Within LDA, a sheet of WSSe (remark: doubtful) is found to have a conduction band minimum below the vacuum level of 4.19 eV.
Within PBE, AuNa3O (Pm-3m, No. 221) is found to have a CBM effective mass of 0.25 m_e.
Within r2SCAN, GaIn2AlTe3Se (Immm, No. 71) is found to have a ΔH_f of -0.32 eV per atom.
Within r2SCAN, the neutral O vacancy (VO) (site 3 of 5) in NbLi4KO5 (P-1, No. 2) (44-atom simulation cell) is found to have an average outward breathing displacement of the defect's nearest neighbours of 0.054 angstrom and a maximum host-atom displacement of 0.143 angstrom.
Within LDA, the (001) face of FeKCl3 (Pnma, No. 62) (film thickness 7.1 Å) is found to have a total magnetic moment per atom of 0.80 Bohr magnetons per atom.
InBPAs (P3m1, No. 156) was studied in PET-OMat-S (machine-learned potential), where its mean atomic volume equals 19.8 Å³ per atom.
Within LDA, the (100) face of SnAg2Te3 (Imm2, No. 44) (film thickness 4.6 Å) (remark: doubtful: it includes the strain energy of another functional's geometry) is found to have a surface energy σ of 0.35 J/m^2.
The (110) face of zinc-blende HgSe (F-43m, No. 216) (film thickness 17.4 Å) was studied in r2SCAN, where its surface energy σ equals 0.18 J/m^2.
Within HSE06@PBE, Hf on the Bi site (HfBi) in Bi2Si3O9 (P63/m, No. 176) (1 of 4 replaced) (remark: doubtful) is found to have a net spin magnetic moment per cell of 1 Bohr magnetons.
Within PBEsol, ScBi3O4Se2 (Amm2) is found to have a CBM effective mass of 0.55 m_e.
Within PW91, the (110) face of zinc-blende ZnO (film thickness 11.5 Å) is found to have an IP of 6.07 eV. As measured, ZnO (P63mc) has an ionisation energy of 7.82 eV (photoemission threshold).
The (001) face of monoclinic Ni3Se4 (film thickness 10.5 Å) was studied in PBEsol, where its DOS near E_F (about ±0.2 eV) equals 0.680 states/eV per atom.
Within r2SCAN, the (001) face of Ni2MnGe2 (Cmcm, No. 63) (film thickness 14.4 Å) (remark: doubtful: it includes the strain energy of another functional's geometry) is found to have a surface energy σ of 0.69 J/m^2.
The (100) face of Ni2YSi2 (I4/mmm, No. 139) (film thickness 4.0 Å) was studied in PBE, where its ⟨d_NN⟩ equals 2.358 angstrom, its separation of the film's two opposite outermost atomic planes equals 2.381 angstrom and its shortest interatomic distance d_min equals 2.273 angstrom.
Within PBE, Zn on the Si site (ZnSi) in WGeSi (P4/mmm, No. 123) (dopant: Zn, 25%) is found to have a DOS near E_F (about ±0.4 eV) of 0.321 states/eV per atom.
Within PBEsol, the (10-10) face of AlTi2C MAX phase (film thickness 10.6 Å) is found to have an E_vac − E_F of 3.26 eV.